Simulation summary

Within rev-vdW-DF2, the reaction Ti(N(CH3)2)2Cl2(g) + 5/2 [AlI3]2(g) + 13/2 H2(g) → Al3Ti(s) + 2 AlCl(g) + 2 CH3NCH2(g) + 15 HI(g) (remark: this method missed its lab check, putting depositions too far uphill) is found to have an electronic reaction energy of 21.44 eV, a reaction free energy with each gas at 1 bar (200 °C) of 14.16 eV, a reaction free energy with each gas at 1 bar (300 °C) of 12.84 eV and a reaction free energy with each gas at 1 bar (400 °C) of 11.54 eV.